With HSE06+D3(BJ)//r2SCAN+rVV10, we obtain for a 6-atom Ir cluster on the bare α-Al₂O₃(0001) surface (unreacted on the surface) (remark: the same calculation in r2SCAN+rVV10 missed its lab check; the program warned about an electronic state; the flat form isn't level) an energy of the heaped or upright form less the flat-lying form of 0.03 eV. With PW6B95-D3(BJ)//ωB97X-D3(BJ), we obtain for the gas-phase ligand-exchange reaction MoOCl₃ + BH₃ → MoH(O)Cl₂ + BH₂Cl (remark: not checked against measurements) a reaction enthalpy at 298 K of -10.5 kJ/mol.